Simulation summary

Within MACE-MPA-0 (machine-learned potential), Sc₂GaN₃ (scandium gallium nitride) (P-3m1) ((0001) in-plane biaxial strain of -1.5%) (remark: without LO-TO splitting) is found to have a highest zone-center phonon of 641 cm-1.
Pt2GeSi (Pmn21) was studied in MACE-MPA-0 (machine-learned potential), where its bulk modulus equals 171 GPa.
HfZrGeSiO8 (I-4) was studied in PBE, where its volume equals 10 Å³/atom.
NbSSe (P-6m2) (P-6m2 order with 35% unlike pairs) was studied in GFN1-xTB (tight binding), where its density of states within about 0.4 eV of the Fermi level equals 1.032 states/eV per atom and its energy relative to the P3m1 order equals -2.040 meV/atom.
BaHgFeAs₂ (barium mercury iron arsenide) (F222) was studied in PET-OMat-S (machine-learned potential), where its elastic Debye temperature equals 173.3 K.
Within PBEsol, Ta₃SbO₁₀ (Pmm2) (+2.4% uniaxial strain parallel to [001]) is found to have a calculated band gap of 1.1 eV.
Within HSE06, Sc₂GeSiO₇ (Cm) is found to have a calculated smallest direct gap of 6.530 eV.
TaRu (R-3m) was studied in TPSS, where its density of states within about 0.2 eV of the Fermi level equals 1.072 states/eV per atom and its mean Fermi velocity equals 4.837 10⁵ m/s.